r2SCAN predicts that a (12-32)-oriented surface of Cu<sub>7</sub>In<sub>6</sub>LaO<sub>14</sub> in R-3 has a surface energy of 0.74 J/m^2.

r2SCAN predicts that a (01-12)-oriented surface of AlMg<sub>15</sub>Se<sub>8</sub>Te<sub>8</sub> in R3m has a surface energy of 0.42 J/m^2.

r²SCAN+rVV10 predicts that a (100)-oriented surface of Bi<sub>4</sub>NiRh in P2<sub>1</sub>/c (no spin) has a surface energy of 0.68 J/m^2.

r2SCAN predicts that a (101)-oriented surface of Ca<sub>2</sub>Sb in I4/mmm has a surface energy of 0.65 J/m^2.

r2SCAN gives a (001)-oriented surface of CGa<sub>2</sub>Zr<sub>6</sub> in P2<sub>1</sub>/c a surface energy of 1.85 J/m^2.

r2SCAN gives a (1-10)-oriented surface of Ge<sub>15</sub>O<sub>48</sub>RuTi<sub>8</sub> in P1 a surface energy of 0.70 J/m^2.

r2SCAN gives a (101)-oriented surface of BaCeO<sub>3</sub> (barium cerate) in Imma a surface energy of 0.82 J/m^2.

r2SCAN gives a (100)-oriented surface of MgPtSi in Pnma (another cut) a surface energy of 1.15 J/m^2.